Computed values

a freestanding (100)-oriented rutile SnO₂ (P42/mnm) film 2 cation layers thick (unpassivated) was studied in r2SCAN+rVV10 (remark: not checked against measurements), where its surface stress f along the 3.20 Å cell axis (f > 0 for tension) equals 4.86 N/m, its transverse surface stress (90° to the 3.20 Å cell axis, tensile > 0) equals -0.33 N/m and its abs. shear surface stress (along the 3.20 Å cell axis) equals 0.00 N/m.
Within ωB97M-V/SMD//B3LYP-D4 with no outer waters, the aqueous conversion of [Ce(NH3)(OH)(H2O)7]³⁺ (capped square antiprismatic, singlet) to [Ce(NH3)(OH)(H2O)6]³⁺ (square antiprismatic, singlet) (balancing H2O in the liquid state) (remark: not checked against measurements) is found to have a ΔG°(25 °C) of -10.2 kJ mol⁻¹.